DFT (r2SCAN) gives Sr₂BiAlO₆ (space group I4/m) an energy spacing of the two uppermost valence bands of 0.00 eV.
DFT (r2SCAN) predicts that NaTl₂TmF₆ (space group C2/m) has an energy spacing of the two uppermost valence bands of 0.00 eV.